First-principles data

r2SCAN+rVV10 gives tetragonal KAuO (No. 139) a theoretical density of 6.63 g/cm3, a formation energy with respect to competing phases of -19 meV per atom and a cohesive energy (E$_{coh}$) of 3.47 eV/atom.
r2SCAN+rVV10 gives monoclinic cesium tetraperoxotungstate (No. 14) a theoretical density of 5.03 g/cm3, a formation energy with respect to competing phases of 253 meV per atom and a cohesive energy (E$_{coh}$) of 4.28 eV/atom.
r²SCAN gives L21 GdPd$_2$In a theoretical density of 10.27 g/cm3, a formation energy with respect to competing phases of 30 meV per atom, a cohesive energy (E$_{coh}$) of 4.46 eV/atom and a density of states at the Fermi level of 0.52 per eV per atom.
r2SCAN+rVV10 gives orthorhombic Mg$_4$CdSe$_5$ (No. 36) a theoretical density of 3.79 g/cm3, a formation energy with respect to competing phases of 16 meV per atom and a cohesive energy (E$_{coh}$) of 3.52 eV/atom.
r²SCAN predicts that monoclinic La$_3$Co$_2$Al$_3$ (No. 12) has a theoretical density of 5.74 g/cm3, a formation energy with respect to competing phases of 60 meV per atom, a cohesive energy (E$_{coh}$) of 4.34 eV/atom and a density of states at the Fermi level of 0.49 per eV per atom.
r2SCAN+U predicts that rhombohedral NiMnF$_6$ (No. 148) has a theoretical density of 4.12 g/cm3 and a formation energy with respect to competing phases of -75 meV per atom.
r²SCAN predicts that orthorhombic Ca$_2$Rh$_2$Al (No. 71) has a theoretical density of 5.09 g/cm3, a formation energy with respect to competing phases of 5 meV per atom, a cohesive energy (E$_{coh}$) of 4.40 eV/atom and a density of states at the Fermi level of 0.42 per eV per atom.
r²SCAN predicts that triclinic Ga$_{14}$AlCrO$_{24}$ (No. 1) has a theoretical density of 5.73 g/cm3, a formation energy with respect to competing phases of 2 meV per atom and a cohesive energy (E$_{coh}$) of 5.06 eV/atom.